First-principles data

Ti2Si (space group I4/mcm, No. 140), (211) surface plane by DFT-r2SCAN => surface energy 2.30 J m⁻²
Ag2TeO3 (space group P21/c, No. 14), (011) surface plane by DFT-r2SCAN => surface energy 0.31 J m⁻²